DFT results

Cs2PbCl6 [Fm-3m] / r2SCAN+rVV10 / average volume of cesium atoms by Bader partitioning 36.3 Å^3 / average volume of lead atoms by Bader partitioning 16.1 Å^3 / average volume of chlorine atoms by Bader partitioning 31.5 Å^3
Ag3SF [C2/m] / r2SCAN / C11 92.3 GPa / C12 43.9 GPa / C13 51.2 GPa / C22 63.8 GPa / C23 22.1 GPa / C33 66.9 GPa
LaSmCr2O8 [I-4m2] / r2SCAN+U shifted to the HSE06 gap (remark: 4f levels left out) / theoretical energy difference ΔE (absorption onset minus band gap) 0.17 eV / direct absorption edge (α = 10 μm⁻¹) 4.16 eV / α at 589 nm (direct transitions only) 0.00 per μm / ideal solar conversion efficiency of a 0.5 micron thick PV cell without phonon-assisted absorption 8.0 %
LaCu2Ag [Cmcm] / r2SCAN / average volume of lanthanum atoms by Bader partitioning 23.0 Å^3 / average volume of copper atoms by Bader partitioning 15.9 Å^3 / average volume of silver atoms by Bader partitioning 26.2 Å^3
Y4MgNi [C2/c] / r2SCAN / magnetic moment 0.0 μ_B/atom
Y2TiIr4Ge3 [P-4m2] / r2SCAN / position of the reflectivity dip 610 nm / reflectance at the dip 44 %
SrAuGa6 [P4/mmm] / r2SCAN / principal EFG component Vzz at the Sr site 1.68 ×10²¹ V/m² / asymmetry parameter of the electric field gradient at Sr 0.00 / magnitude of the Sr quadrupole coupling constant 12.4 MHz / highest Sr NQR frequency 2.06 MHz
Fe2TcBr8 [C2/m] / r2SCAN+U+rVV10 / energy above the hull (EAH) 92 meV per atom / density ρ 4.36 g/cm3
PbPaUS6 [P-31c] / r2SCAN+rVV10 / energy above the hull (EAH) 63 meV per atom / cohesive energy per atom 5.22 eV per atom / density ρ 5.85 g/cm3 / ΔEf with SOC -1.380 eV per atom
Rh6ZnGa5 [Cmmm] / r2SCAN / intensity reflection coefficient at 450 nm 48 % / intensity reflection coefficient at 550 nm 47 % / intensity reflection coefficient at 633 nm 45 % / intensity reflection coefficient at 650 nm 46 %
Rb2PmSmTe4 [P2/m] / r2SCAN+rVV10 (remark: 4f levels left out) / theoretical energy band gap 1.5 eV
Sc4GaCSb [Cmcm] / r2SCAN / ħω_p 1.08 eV / root-mean-square Fermi velocity 3.26 ×10⁵ m/s / ρ·λ 146 ×10⁻¹⁶ Ω m² / minimum plasma frequency 0.82 eV / largest principal value of ωp 1.45 eV / resistivity × MFP along the best axis 92.5 ×10⁻¹⁶ Ω m²
K3LiMg2Cl8 [P-3m1] / r2SCAN+rVV10 / magnitude of the Mg quadrupole coupling constant 6.13 MHz / highest Mg NQR frequency 1.84 MHz
SmAm4Se5 [R-3m] / r2SCAN+rVV10 / modulus of rigidity 38.5 GPa / Young's modulus E 95.6 GPa / lateral contraction ratio ν 0.24 / density ρ 9.52 g/cm3 / bulk modulus (K) 61.3 GPa / universal anisotropy 2.1
Hf4Fe5Al [P4/mmm] / r2SCAN / magnetization 0.19 T / P(EF) -22 %
Mg4InGa [P4/mmm] / r2SCAN / In 5s PDOS at EF (states/eV/In atom) 0.035 / In 5p PDOS at EF (states/eV/In atom) 1.02 / Ga 4s PDOS at EF (states/eV/Ga atom) 0.025 / Ga 4p PDOS at EF (states/eV/Ga atom) 1.06
Ti3Pd4As4 [Pm] / r2SCAN / average volume per atom 17 A^3/atom
BaSrAs2 [Cm] / r2SCAN+rVV10 / C11 82.9 GPa / C12 14.3 GPa / C13 29.6 GPa / C22 78.6 GPa / C23 24.0 GPa / C33 60.9 GPa
BaAl2Ge2 [I4/mmm] / r2SCAN / mean imaginary part of the interband dielectric function from 800 to 2500 nm 6.1
Cs2ZrSb2 [Ibam] / r2SCAN+rVV10 / average volume per atom 47 A^3/atom
Cs2(UO2)2(SeO4)3 [P-421m] / r2SCAN / average volume of cesium atoms by Bader partitioning 38.8 Å^3 / average volume of uranium atoms by Bader partitioning 14.7 Å^3 / average volume of selenium atoms by Bader partitioning 8.5 Å^3 / average volume of oxygen atoms by Bader partitioning 17.1 Å^3
Sr2Au4GaGe3 [P-4m2] / r2SCAN / ħω_p 5.14 eV / root-mean-square Fermi velocity 7.36 ×10⁵ m/s / ρ·λ 14.2 ×10⁻¹⁶ Ω m² / minimum plasma frequency 4.40 eV / largest principal value of ωp 5.47 eV / resistivity × MFP along the best axis 12.6 ×10⁻¹⁶ Ω m²
double perovskite Sr2EuRuO6 / r2SCAN / modulus of rigidity 59.9 GPa / Young's modulus E 157 GPa / lateral contraction ratio ν 0.31 / density ρ 6.22 g/cm3 / bulk modulus (K) 141 GPa / universal anisotropy 0.29
Y2Pt4Zn3Al [P-4m2] / r2SCAN / Fermi-level density of states 0.46 per eV per atom
Ag2In2Te3Se [C2] / r2SCAN+rVV10 / m*_DOS (electrons) 0.068 m0 / 300 K effective density of conduction-band states NC 4.4e+17 cm^-3 / energy separation to the next conduction band 1.75 eV / mh 0.49 m0 / m*_DOS,h 0.59 m0 / NV (300 K) 1.1e+19 cm^-3
Al2Sn(BO3)2F2 [I41/amd] / HSE06 / theoretical Eg^dir 5.35 eV / theoretical band gap with SOC 5.31 eV / theoretical lowest direct energy gap with spin–orbit effects 5.33 eV
Ti2RuPd [P4/mmm] / r2SCAN / real part of the dielectric constant at a wavelength of 633 nm 5.2 / imaginary part of the dielectric constant at a wavelength of 633 nm 17
Mn6Ga5 [C2/m] / r2SCAN / average volume per atom 15 A^3/atom
CaCuO2 [Cmcm] / r2SCAN+U / average volume of calcium atoms by Bader partitioning 11.6 Å^3 / average volume of copper atoms by Bader partitioning 11.4 Å^3 / average volume of oxygen atoms by Bader partitioning 13.5 Å^3
TlSrMnBr5 [C2/c] / r2SCAN+U+rVV10 / theoretical energy band gap 4.3 eV
Sc3MgN [P2/m] / r2SCAN / bulk modulus (K) 70.8 GPa
Gd3VO7 [C2221] / r2SCAN / average volume of gadolinium atoms by Bader partitioning 14.4 Å^3 / average volume of vanadium atoms by Bader partitioning 6.3 Å^3 / average volume of oxygen atoms by Bader partitioning 13.6 Å^3